| Compound | Space group | Functional | Computed band gap with spin-orbit coupling [eV] |
|---|---|---|---|
| Ag4Au3In2 | C2/m | r2SCAN meta-GGA | 0.00 |
| La3Al2Sn4 | C2/m | r2SCAN meta-GGA | 0.00 |
| Rh2SnBi | P21/c | r2SCAN meta-GGA | 0.00 |
| Y5SnGe2 | I4/mcm | r2SCAN meta-GGA | 0.00 |
| Sc2Co3Ir | R-3m | r2SCAN meta-GGA | 0.00 |
| Na3NpTi2Te6 | C2/m | r²SCAN+rVV10 | 0.00 |
| Rb2TlS2 | Cmc21 | r²SCAN+rVV10 | 0.00 |
| KCuZrTeS2 | Cmcm | r²SCAN+rVV10 | 0.00 |
| Sc4InSe6 | Cmcm | HSE06 hybrid DFT | 0.00 |
| La2Au4Al3Si | P-4m2 | r2SCAN meta-GGA | 0.00 |
| ScHfZrAl | Pmmm | r2SCAN meta-GGA | 0.00 |
| Sc3HfGeSi7 | Pmm2 | r2SCAN meta-GGA | 0.00 |